Simulation summary

ZnBr3 (space group C2) was studied in HSE12, where its transverse speed of sound in a polycrystal equals 0.981 km/s and its elastic Debye temperature equals 96.99 K.
tetragonal Cs4Sr4P2BiAs (space group I4mm, #107) was studied in PET-OMat-S (machine-learned potential), where its transverse speed of sound in a polycrystal equals 1.338 km/s and its elastic Debye temperature equals 126.8 K.